Simulation summary

delafossite silver indium oxide in R$\bar{3}$m, #166
functional: r2SCAN shifted to the HSE06 gap
computed onset–gap separation (E$_{onset}$ − E$_{gap}$): 1.90 eV
absorption threshold for vertical transitions at α = 10 μm⁻¹: 4.45 eV
α$_{dir}$(589 nm): 0.00 per μm
photovoltaic efficiency limit of a 0.5 μm film from direct optical transitions: 1.9 %

Tl$_5$I$_3$Br$_2$ in C2/m, #12
functional: r2SCAN+rVV10 shifted to the HSE06 gap
computed onset–gap separation (E$_{onset}$ − E$_{gap}$): 0.09 eV
absorption threshold for vertical transitions at α = 10 μm⁻¹: 3.50 eV
α$_{dir}$(589 nm): 0.00 per μm
photovoltaic efficiency limit of a 0.5 μm film from direct optical transitions: 8.6 %

TlCuPdCl$_6$ in C2, #5
functional: r2SCAN+rVV10 shifted to the HSE06 gap
computed onset–gap separation (E$_{onset}$ − E$_{gap}$): 0.01 eV
absorption threshold for vertical transitions at α = 10 μm⁻¹: 1.85 eV
α$_{dir}$(589 nm): 14 per μm
photovoltaic efficiency limit of a 0.5 μm film from direct optical transitions: 30.3 %

K$_3$Cd$_2$OsO$_6$ in C2/m, #12
functional: r2SCAN shifted to the HSE06 gap
computed onset–gap separation (E$_{onset}$ − E$_{gap}$): 0.19 eV
absorption threshold for vertical transitions at α = 10 μm⁻¹: 2.73 eV
α$_{dir}$(589 nm): 0.00 per μm
photovoltaic efficiency limit of a 0.5 μm film from direct optical transitions: 11.3 %

Li$_2$CdUSe$_4$ in P2/m, #10
functional: r2SCAN shifted to the HSE06 gap
computed onset–gap separation (E$_{onset}$ − E$_{gap}$): 0.32 eV
absorption threshold for vertical transitions at α = 10 μm⁻¹: 2.82 eV
α$_{dir}$(589 nm): 0.00 per μm
photovoltaic efficiency limit of a 0.5 μm film from direct optical transitions: 12.8 %

CsCmTe$_4$ in P4/nbm, #125
functional: r2SCAN+rVV10 shifted to the HSE06 gap
computed onset–gap separation (E$_{onset}$ − E$_{gap}$): 0.84 eV
absorption threshold for vertical transitions at α = 10 μm⁻¹: 1.84 eV
α$_{dir}$(589 nm): 19 per μm
photovoltaic efficiency limit of a 0.5 μm film from direct optical transitions: 13.4 %

NiV$_3$(PO$_4$)$_6$ in P1, #1
functional: r2SCAN+U shifted to the HSE06 gap
computed onset–gap separation (E$_{onset}$ − E$_{gap}$): 0.07 eV
absorption threshold for vertical transitions at α = 10 μm⁻¹: 2.45 eV
α$_{dir}$(589 nm): 3.1 per μm
photovoltaic efficiency limit of a 0.5 μm film from direct optical transitions: 22.2 %

YVSe$_4$ in P$\bar{1}$, #2
functional: r2SCAN+rVV10 shifted to the HSE06 gap
computed onset–gap separation (E$_{onset}$ − E$_{gap}$): 0.19 eV
absorption threshold for vertical transitions at α = 10 μm⁻¹: 2.27 eV
α$_{dir}$(589 nm): 2.7 per μm
photovoltaic efficiency limit of a 0.5 μm film from direct optical transitions: 20.9 %

Sr$_4$Sb$_2$O in P2$_1$/m, #11
functional: r2SCAN+rVV10 shifted to the HSE06 gap
computed onset–gap separation (E$_{onset}$ − E$_{gap}$): 0.26 eV
absorption threshold for vertical transitions at α = 10 μm⁻¹: 2.03 eV
α$_{dir}$(589 nm): 11 per μm
photovoltaic efficiency limit of a 0.5 μm film from direct optical transitions: 25.9 %

DyH$_2$I in R$\bar{3}$m, #166
functional: r2SCAN+rVV10 shifted to the HSE06 gap
remark: 4f levels left out
computed onset–gap separation (E$_{onset}$ − E$_{gap}$): 0.41 eV
absorption threshold for vertical transitions at α = 10 μm⁻¹: 2.68 eV
α$_{dir}$(589 nm): 0.00 per μm
photovoltaic efficiency limit of a 0.5 μm film from direct optical transitions: 7.5 %

PtPTe in Pbcn, #60
functional: r2SCAN+rVV10 shifted to the HSE06 gap
computed onset–gap separation (E$_{onset}$ − E$_{gap}$): 0.29 eV
absorption threshold for vertical transitions at α = 10 μm⁻¹: 2.27 eV
α$_{dir}$(589 nm): 1.8 per μm
photovoltaic efficiency limit of a 0.5 μm film from direct optical transitions: 18.8 %

RbBiSeS in R3m
functional: r2SCAN shifted to the HSE06 gap+SOC
computed onset–gap separation (E$_{onset}$ − E$_{gap}$): 0.42 eV
absorption threshold for vertical transitions at α = 10 μm⁻¹: 2.02 eV
α$_{dir}$(589 nm): 16 per μm
photovoltaic efficiency limit of a 0.5 μm film from direct optical transitions: 19.5 %

CeAg3F7 in Cm, #8
functional: r2SCAN shifted to the HSE06 gap
computed onset–gap separation (E$_{onset}$ − E$_{gap}$): 0.01 eV
absorption threshold for vertical transitions at α = 10 μm⁻¹: 2.60 eV
α$_{dir}$(589 nm): 0.00 per μm
photovoltaic efficiency limit of a 0.5 μm film from direct optical transitions: 13.5 %

Cs$_2$LiInP$_2$ in Ibam, #72
functional: r2SCAN+rVV10 shifted to the HSE06 gap
computed onset–gap separation (E$_{onset}$ − E$_{gap}$): 0.30 eV
absorption threshold for vertical transitions at α = 10 μm⁻¹: 2.88 eV
α$_{dir}$(589 nm): 0.55 per μm
photovoltaic efficiency limit of a 0.5 μm film from direct optical transitions: 16.0 %

Hf$_2$CoIrBi$_2$ in Pm, #6
functional: r2SCAN shifted to the HSE06 gap+SOC
computed onset–gap separation (E$_{onset}$ − E$_{gap}$): 0.00 eV
absorption threshold for vertical transitions at α = 10 μm⁻¹: 1.92 eV
α$_{dir}$(589 nm): 17 per μm
photovoltaic efficiency limit of a 0.5 μm film from direct optical transitions: 23.1 %

CdAs in Pbca, #61
functional: r2SCAN shifted to the HSE06 gap
computed onset–gap separation (E$_{onset}$ − E$_{gap}$): 0.22 eV
absorption threshold for vertical transitions at α = 10 μm⁻¹: 1.38 eV
α$_{dir}$(589 nm): 28 per μm
photovoltaic efficiency limit of a 0.5 μm film from direct optical transitions: 17.1 %

Sr2MgBiP in Cmc21, #36
functional: r2SCAN shifted to the HSE06 gap+SOC
computed onset–gap separation (E$_{onset}$ − E$_{gap}$): 0.62 eV
absorption threshold for vertical transitions at α = 10 μm⁻¹: 2.23 eV
α$_{dir}$(589 nm): 6.4 per μm
photovoltaic efficiency limit of a 0.5 μm film from direct optical transitions: 17.0 %

NaCu$_2$AsS$_4$ in I$\bar{4}$2m, #121
functional: r2SCAN shifted to the HSE06 gap
computed onset–gap separation (E$_{onset}$ − E$_{gap}$): 0.07 eV
absorption threshold for vertical transitions at α = 10 μm⁻¹: 2.31 eV
α$_{dir}$(589 nm): 2.6 per μm
photovoltaic efficiency limit of a 0.5 μm film from direct optical transitions: 21.3 %

CsScPo$_2$ in P6$_3$/mmc, #194
functional: r2SCAN shifted to the HSE06 gap+SOC
computed onset–gap separation (E$_{onset}$ − E$_{gap}$): 0.50 eV
absorption threshold for vertical transitions at α = 10 μm⁻¹: 1.53 eV
α$_{dir}$(589 nm): 24 per μm
photovoltaic efficiency limit of a 0.5 μm film from direct optical transitions: 11.9 %

RbAuP in Cmce, #64
functional: r2SCAN+rVV10 shifted to the HSE06 gap
computed onset–gap separation (E$_{onset}$ − E$_{gap}$): 0.54 eV
absorption threshold for vertical transitions at α = 10 μm⁻¹: 2.20 eV
α$_{dir}$(589 nm): 8.2 per μm
photovoltaic efficiency limit of a 0.5 μm film from direct optical transitions: 16.8 %

TaWTeSe$_3$ in Pm, #6
functional: r2SCAN+rVV10 shifted to the HSE06 gap
computed onset–gap separation (E$_{onset}$ − E$_{gap}$): 0.17 eV
absorption threshold for vertical transitions at α = 10 μm⁻¹: 0.64 eV
α$_{dir}$(589 nm): 9.4 per μm
photovoltaic efficiency limit of a 0.5 μm film from direct optical transitions: 12.1 %

Li$_4$Ca$_3$Sn$_2$N$_6$ in C2/m, #12
functional: r2SCAN shifted to the HSE06 gap
computed onset–gap separation (E$_{onset}$ − E$_{gap}$): 0.16 eV
absorption threshold for vertical transitions at α = 10 μm⁻¹: 3.40 eV
α$_{dir}$(589 nm): 0.00 per μm
photovoltaic efficiency limit of a 0.5 μm film from direct optical transitions: 10.6 %

LiTb$_2$FeO$_6$ in R$\bar{3}$, #148
functional: r2SCAN+U shifted to the HSE06 gap
remark: 4f levels left out
computed onset–gap separation (E$_{onset}$ − E$_{gap}$): 0.12 eV
absorption threshold for vertical transitions at α = 10 μm⁻¹: 2.94 eV
α$_{dir}$(589 nm): 0.00 per μm
photovoltaic efficiency limit of a 0.5 μm film from direct optical transitions: 8.3 %

SnIrSe in P2$_1$/c, #14
functional: r2SCAN shifted to the HSE06 gap
computed onset–gap separation (E$_{onset}$ − E$_{gap}$): 0.48 eV
absorption threshold for vertical transitions at α = 10 μm⁻¹: 1.57 eV
α$_{dir}$(589 nm): 26 per μm
photovoltaic efficiency limit of a 0.5 μm film from direct optical transitions: 18.8 %

PbMn$_3$(PO$_4$)$_3$ in Imma, #74
functional: r2SCAN+U shifted to the HSE06 gap
computed onset–gap separation (E$_{onset}$ − E$_{gap}$): 0.01 eV
absorption threshold for vertical transitions at α = 10 μm⁻¹: 2.02 eV
photovoltaic efficiency limit of a 0.5 μm film from direct optical transitions: 28.7 %

Ba$_2$P$_7$Br in P2$_1$/m, #11
functional: r2SCAN+rVV10 shifted to the HSE06 gap
computed onset–gap separation (E$_{onset}$ − E$_{gap}$): 0.48 eV
absorption threshold for vertical transitions at α = 10 μm⁻¹: 2.88 eV
α$_{dir}$(589 nm): 0.00 per μm
photovoltaic efficiency limit of a 0.5 μm film from direct optical transitions: 8.0 %

Li$_4$RhO$_4$ in P$\bar{1}$, #2
functional: r2SCAN shifted to the HSE06 gap
computed onset–gap separation (E$_{onset}$ − E$_{gap}$): 0.14 eV
absorption threshold for vertical transitions at α = 10 μm⁻¹: 1.81 eV
photovoltaic efficiency limit of a 0.5 μm film from direct optical transitions: 21.5 %

SiAs$_2$ (silicon diarsenide) in C2/m, #12
functional: r2SCAN+rVV10 shifted to the HSE06 gap
computed onset–gap separation (E$_{onset}$ − E$_{gap}$): 0.64 eV
absorption threshold for vertical transitions at α = 10 μm⁻¹: 2.71 eV
α$_{dir}$(589 nm): 4.4 per μm
photovoltaic efficiency limit of a 0.5 μm film from direct optical transitions: 15.7 %

Sr8P5Cl in I-4
functional: r2SCAN+rVV10 shifted to the HSE06 gap
computed onset–gap separation (E$_{onset}$ − E$_{gap}$): 0.12 eV
absorption threshold for vertical transitions at α = 10 μm⁻¹: 2.67 eV
α$_{dir}$(589 nm): 0.00 per μm
photovoltaic efficiency limit of a 0.5 μm film from direct optical transitions: 16.0 %

BiSeBr in P63mc
functional: r2SCAN shifted to the HSE06 gap+SOC
computed onset–gap separation (E$_{onset}$ − E$_{gap}$): 0.01 eV
absorption threshold for vertical transitions at α = 10 μm⁻¹: 1.95 eV
α$_{dir}$(589 nm): 14 per μm
photovoltaic efficiency limit of a 0.5 μm film from direct optical transitions: 30.3 %

NaLuPdO$_3$ in C2/m, #12
functional: r2SCAN shifted to the HSE06 gap
computed onset–gap separation (E$_{onset}$ − E$_{gap}$): 0.53 eV
absorption threshold for vertical transitions at α = 10 μm⁻¹: 3.20 eV
α$_{dir}$(589 nm): 0.00 per μm
photovoltaic efficiency limit of a 0.5 μm film from direct optical transitions: 7.0 %

MgPuI$_6$ in P$\bar{3}$1m, #162
functional: r2SCAN+rVV10 shifted to the HSE06 gap
computed onset–gap separation (E$_{onset}$ − E$_{gap}$): 0.39 eV
absorption threshold for vertical transitions at α = 10 μm⁻¹: 1.86 eV
α$_{dir}$(589 nm): 12 per μm
photovoltaic efficiency limit of a 0.5 μm film from direct optical transitions: 22.3 %